{"compound": "PtGeTe", "space_group": "P213", "system": "neutral Ge_i, 24 atoms per supercell", "method": "r2SCAN meta-GGA", "largest shift of a host atom [Å]": 1.760}
{"compound": "ordered Sn0.25Si0.25Ge0.5", "space_group": "Amm2", "system": "neutral H_i, 32 atoms per supercell", "method": "r2SCAN meta-GGA", "largest shift of a host atom [Å]": 0.566}
{"compound": "SnSiO3", "space_group": "R-3", "system": "neutral v_O, 30 atoms per supercell", "method": "r2SCAN meta-GGA", "largest shift of a host atom [Å]": 0.449}
{"compound": "Ac3O4I", "space_group": "P4/mmm", "system": "neutral O_i, 32 atoms per supercell", "method": "r2SCAN meta-GGA", "largest shift of a host atom [Å]": 0.480}
{"compound": "Mg2Rh4SnGe", "space_group": "P4/mmm", "system": "neutral O_i, 32 atoms per supercell", "method": "r2SCAN meta-GGA", "largest shift of a host atom [Å]": 0.430}
{"compound": "Pt6AuSn", "space_group": "P4/mmm", "system": "neutral B_i, 32 atoms per supercell", "method": "r2SCAN meta-GGA", "largest shift of a host atom [Å]": 0.171}
{"compound": "RbTlClBr", "space_group": "P4/mmm", "system": "neutral Rb_i, 32 atoms per supercell", "method": "r2SCAN meta-GGA", "largest shift of a host atom [Å]": 1.124}
{"compound": "Ga4B3P7", "space_group": "Cm", "system": "neutral v_P (site 2 of 7), 42 atoms per supercell", "method": "r2SCAN meta-GGA", "largest shift of a host atom [Å]": 0.465}
{"compound": "Y4Ir4Ga", "space_group": "C2/m", "system": "neutral Ir interstitial, 27-atom cell", "method": "r2SCAN meta-GGA", "largest shift of a host atom [Å]": 0.619}
{"compound": "La4AsTe7", "space_group": "P-4m2", "system": "neutral Te_i, 24 atoms per supercell", "method": "r2SCAN meta-GGA", "largest shift of a host atom [Å]": 0.596}
{"compound": "Sc6InS4", "space_group": "P21/m", "system": "neutral In_i, 44 atoms per supercell", "method": "r2SCAN meta-GGA", "largest shift of a host atom [Å]": 1.206}
{"compound": "HfPt5Al", "space_group": "P4/mmm", "system": "neutral Al_i, 28 atoms per supercell", "method": "r2SCAN meta-GGA", "largest shift of a host atom [Å]": 0.070}
{"compound": "K2Li2PbO4", "space_group": "C2/m", "system": "neutral F_i, 27 atoms per supercell", "method": "r2SCAN meta-GGA", "largest shift of a host atom [Å]": 0.542}
{"compound": "YCu3P2", "space_group": "P-1", "system": "neutral Cu_i, 24 atoms per supercell", "method": "DFT (PBEsol)", "largest shift of a host atom [Å]": 0.871}
{"compound": "Hf5NbN6", "space_group": "P-6m2", "system": "neutral H interstitial, 48-atom cell", "method": "r2SCAN meta-GGA", "largest shift of a host atom [Å]": 0.061}
{"compound": "MnCr2GeSe6", "space_group": "R3", "system": "neutral Cr_i, 30 atoms per supercell", "method": "r2SCAN meta-GGA", "largest shift of a host atom [Å]": 2.523}